First-principles data

At the r2SCAN on HSE06 geometries level, H at an interstitial site neighboring a La atom occupying a Zr lattice site in monoclinic zirconia (charge -1, spin 1/2, about C1 symmetry, nucleus: Zr with 7 O at 2.06 to 2.28 Å, 3.58 Å from the atom with the most spin) (remark: hardly checked against measurements for such a metal; this charge is never the stable one; the orbital term is left out, and may be large; the isotropic part lacks core polarization; in a test radical the isotropic part was over 25% off the all-electron value) shows a ⁹¹Zr dipolar hyperfine term T (A∥ = a_iso + 2T) of 0.71 MHz. At the HSE06 level, W on Hf's site in HfZrO4 (Pc) (polar orthorhombic phase, Hf and Zr in alternate (001) planes, charge +1, spin 1/2, about C1 symmetry, nucleus: Zr with 7 O at 2.02 to 2.27 Å, 3.42 Å from the atom with the most spin) (remark: hardly checked against measurements for such a metal; the isotropic part lacks core polarization) shows a ⁹¹Zr dipolar hyperfine term T (A∥ = a_iso + 2T) of -0.76 MHz.